Calculated properties

Task: estimate the transition-state theory on optB88-vdW//r2SCAN+rVV10 (no better than guessing on published processes) result for the initial uptake of tricarbonyl(2,3-dimethylbutadiene)ruthenium with no inhibitor on bare NiSi(010), in the setting Pnma, whose b is the shortest axis versus methylated amorphous SiO2 (a model of SiOCH), with 2.8 Si-CH3 and 1.4 OH per nm² (gas-phase precursor at a pressure of 10 Pa) (remark: r2SCAN+rVV10 missed its lab check on sticking probabilities; first steps on ideal surfaces, not a film's selectivity; one patch of a glass that a learned potential made; the slab has a lower form; the slab may have a lower form; this approach missed its lab check on selectivity; uptake on SiOCH may be too low).
Answer: log10(rate on NiSi(010) / rate on SiOCH) at 150 °C 10.5